We ran MACE-MPA-0 (machine-learned potential) on trigonal PtNi2Cu3 (space group P3m1) (remark: without LO-TO splitting) and found that its highest phonon wavenumber at q = 0 (without LO–TO splitting) is 256 cm⁻¹. We ran r2SCAN on a neutral Tl antisite on the Ag site (Tl_Ag) in cubic PdAgTl2Cl6 (space group Fm-3m) (supercell size: 40 atoms, reference: pure elements) and found that its formation energy is -0.4 eV. We ran PBEsol on a neutral Si vacancy defect (Vac_Si) (site 2 of 4) in monoclinic Sn3Si2 (space group Cm) (30-atom supercell, Si-rich conditions) and found that its formation energy is 1.3 eV. We ran PBEsol on monoclinic MgGa5 (010) (space group C2/m) (film 8.0 angstroms in thickness) and found that its E_vac − E_F is 4.2 eV.